Calculated properties

hydrogenated amorphous carbon (a-C:H) with 36% H (modelled as C96H54), one NH3 molecule, at one cell's bottleneck, in a ring of 21 C atoms, centred 1.25 Å from the nearest atom of the undisturbed glass, closest contact H to H 1.65 Å; transition-state theory on r2SCAN+rVV10 (remark: not checked against measurements; the glass is a bond-switching model; for the intact gas, which may also react with the glass; uncertain by an order of magnitude or more; a real film may be far more permeable); log10 of the permeability in mol/(m s Pa) (that cell's, dilute gas, 200 °C) -30.1; log10 of the permeability in mol/(m s Pa) (that cell's, dilute gas, 400 °C) -25.6
fluorinated silicate glass (SiOF) containing 7 at.% F (Si36F8O68 cell), one HCl molecule, at one cell's bottleneck, in a ring of 11 Si and 11 O atoms, centred 1.74 Å from the nearest atom of the undisturbed glass, closest contact H to O 1.82 Å; transition-state theory on r2SCAN+rVV10 (remark: not checked against measurements; the glass is a bond-switching model; may hold only below about 10^5 Pa; uncertain by an order of magnitude or more; a real film may be far more permeable); log10 of the permeability in mol/(m s Pa) (that cell's, dilute gas, 25 °C) -33.3
amorphous Al2SiO5 network, one H2O molecule, at one cell's bottleneck, in a ring of 4 Al, 2 Si and 6 O atoms, centred 1.54 Å from the nearest atom of the undisturbed glass, closest contact H to O 1.48 Å; transition-state theory on r2SCAN+rVV10 (remark: not checked against measurements; a learned potential made the glass; bonds of the glass change; may hold only below about 10^-7 Pa; for the intact gas, which may also react with the glass; a lower path may be missing; uncertain by an order of magnitude or more; a real film may be far more permeable); log10 of the permeability in mol/(m s Pa) (that cell's, dilute gas, 25 °C) -25.4
a-SiCN:H (39 at.% H, Si36N22C28H54), one Ar atom, at one cell's bottleneck, centred 1.81 Å from the nearest atom of the undisturbed glass, closest contact Ar to H 2.62 Å; transition-state theory on r2SCAN+rVV10 (remark: not checked against measurements; the glass is a bond-switching model; uncertain by an order of magnitude or more; a real film may be far more permeable); log10 of the permeability in mol/(m s Pa) (that cell's, dilute gas, 25 °C) -17.4; log10 of the permeability in mol/(m s Pa) (that cell's, dilute gas, 200 °C) -16.0; log10 of the permeability in mol/(m s Pa) (that cell's, dilute gas, 400 °C) -15.3
a-SiCN:H (21 at.% H, Si46N32C26H28), one CH4 molecule; transition-state theory on r2SCAN+rVV10 (remark: not checked against measurements; the glass is a bond-switching model; for the intact gas, which may also react with the glass; uncertain by an order of magnitude or more; a real film may be far more permeable); log10 of the permeability in mol/(m s Pa) (dilute gas, 25 °C, median over 5 cells) -67.1; log10 of the permeability in mol/(m s Pa) (dilute gas, 200 °C, median over 5 cells) -48.1; log10 of the permeability in mol/(m s Pa) (dilute gas, 400 °C, median over 5 cells) -38.5
amorphous SiO2 network, one NO molecule; transition-state theory on r2SCAN+rVV10 (remark: not checked against measurements; a learned potential made the glass; the search can miss sites where the gas takes an electron or reacts; uncertain by an order of magnitude or more; a real film may be far more permeable); log10 of the permeability in mol/(m s Pa) (dilute gas, 25 °C, median over 5 cells) -24.8; log10 of the permeability in mol/(m s Pa) (dilute gas, 200 °C, median over 5 cells) -21.3; log10 of the permeability in mol/(m s Pa) (dilute gas, 400 °C, median over 5 cells) -19.5; log10 of the permeability in mol/(m s Pa) (dilute gas, 900 °C, median over 5 cells) -17.5
SiOCN glass (H atomic fraction 11%, model stoichiometry Si40O40N18C10H14), one He atom; transition-state theory on rev-vdW-DF2 on r2SCAN+rVV10 geometries (remark: not checked against measurements; the glass is a bond-switching model; uncertain by an order of magnitude or more; a real film may be far more permeable); log10 of the permeability in mol/(m s Pa) (dilute gas, 25 °C, median over 5 cells) -17.8; log10 of the permeability in mol/(m s Pa) (dilute gas, 200 °C, median over 5 cells) -16.1; log10 of the permeability in mol/(m s Pa) (dilute gas, 400 °C, median over 5 cells) -15.2
amorphous Si4O5N2, one CH4 molecule, at one cell's bottleneck, in a ring of 6 Si, 1 N and 5 O atoms, centred 2.07 Å from the nearest atom of the undisturbed glass, closest contact H to O 1.82 Å; transition-state theory on r2SCAN+rVV10 (remark: not checked against measurements; a learned potential made the glass; uncertain by an order of magnitude or more; a real film may be far more permeable); log10 of the permeability in mol/(m s Pa) (that cell's, dilute gas, 25 °C) -74.8; log10 of the permeability in mol/(m s Pa) (that cell's, dilute gas, 200 °C) -53.0; log10 of the permeability in mol/(m s Pa) (that cell's, dilute gas, 400 °C) -42.0; log10 of the permeability in mol/(m s Pa) (that cell's, dilute gas, 900 °C) -30.7